{"compound": "Cu2Ga2SeTe3", "space_group": "C2", "system": "-2.4% biaxial strain in the (001) plane", "method": "hybrid DFT (HSE06)", "wavenumber of the lowest-lying optical phonon at the Brillouin zone centre (negative if imaginary) [cm^-1]": 56.77}
{"compound": "ordered MgSe0.125Te0.875", "space_group": "P3m1, No. 156", "method": "PET-OMat-S (machine-learned potential)", "wavenumber of the lowest-lying optical phonon at the Brillouin zone centre (negative if imaginary) [cm^-1]": 18.31}
{"compound": "A15 Fe", "method": "EAM (force field)", "wavenumber of the lowest-lying optical phonon at the Brillouin zone centre (negative if imaginary) [cm^-1]": 115.2}
{"compound": "ordered Cd0.2Zn0.8S0.6Te0.4", "space_group": "R3m, No. 160", "method": "DFT (PBEsol)", "wavenumber of the lowest-lying optical phonon at the Brillouin zone centre (negative if imaginary) [cm^-1]": 27.61}